compound; space group; system; functional; remark; result
gas-phase dissociative electron attachment e⁻ + Ge(O)Me2 → Ge(O)Me + CH3⁻; -; -; B2GP-PLYP-D3(BJ)//ωB97X-D3(BJ); not checked against measurements; thermodynamic threshold (T = 0 K) 2.94 eV
a free-standing (011) film of 5 cation layers cut from monoclinic (P21/c) ZrO2; -; bare; HSE06 on r2SCAN+rVV10 geometries; "not checked against measurements; the k-mesh can miss a band edge"; "ionisation energy I measured to the upper of the slab's two vacuum levels 7.16 eV; E_vac − E_VBM at the surface with the lower E_vac 6.76 eV; E_EA on the high-vacuum-level side of the film 2.10 eV; E_EA on the low-vacuum-level side of the slab 1.70 eV; calculated E_g (counting any surface states) 5.06 eV"
orthorhombic BaSi (barium monosilicide); No. 63; relaxed using the r2SCAN functional, c the shortest axis and b the longest; DFT (PBEsol); -; "resistivity–mean free path product for transport along a, constant-λ approximation 76.6 ×10⁻¹⁶ Ω m²; product of bulk resistivity and electron mean free path for current along b, with constant mean free path 122 ×10⁻¹⁶ Ω m²; product of bulk resistivity and electron mean free path for current along c, with constant mean free path 30.0 ×10⁻¹⁶ Ω m²; resistivity scaling figure of merit ρλ (constant-λ approximation, from orientation-averaged σ) 54.9 ×10⁻¹⁶ Ω m²"
β-Si3N4; P63/m; B on Si's site, in the growth that favours it most, with chemical potentials relative to the elements of -1.72 eV for B and -1.6 eV for Si; r2SCAN with HSE06 band edges; "the defect may not keep this charge in a larger cell; not checked against measurements"; defect formation energy at the valence band maximum (q = +1) 3.53 eV
L10 TiAl(101) / 7 atomic planes of Ta-terminated rock-salt TaN(111) / L10 TiAl(101) junction; -; stacking sequence from the bottom, 8:13:8 surface-cell match, coherency strain at most 1.2%, relative azimuthal rotation of close-packed rows between neighbours 14° then 14°, untwinned leads of identical orientation; RPBE; "the same calculation in r2SCAN missed its lab check; an idealized interface"; work of adhesion at the upper TaN/TiAl interface 3.72 J m-2
gas-phase reaction Al(C2H5)2(CH3O) → Al(C2H5)2 + CH3O; -; -; ωB97M(2)//PBE0-D3(BJ); not checked against measurements; 298 K enthalpy of reaction 487.1 kJ mol⁻¹
Bi-substituted polar orthorhombic ZrO2 with Bi on 12.5% of cation sites and 3.12% of the O sites vacant to compensate it; -; stress-free, one Zr28Bi4O62 SQS, most favourable unconstrained ferroelectric reversal path identified in a cell of 32 f.u.; r2SCAN meta-GGA; not checked against measurements; energy barrier to polarisation reversal, ΔE_b 68.2 meV per formula unit
c-elemental silicon; -; Fe interstitial defect complexed with Ge on a lattice site (Fe_i–Ge_Si), charge +1, spin 3/2, about Cs symmetry, nucleus: Si with 4 Si at 2.35 to 2.39 Å and 1 Fe at 2.78 Å, 2.78 Å from the atom with the most spin, mean of 2 alike; HSE06 hybrid DFT; the isotropic part lacks core polarization; "²⁹Si A-tensor principal component of least magnitude -2.84 MHz; middle principal silicon-29 HFC value by magnitude -4.56 MHz; ²⁹Si A-tensor eigenvalue of greatest magnitude -5.44 MHz"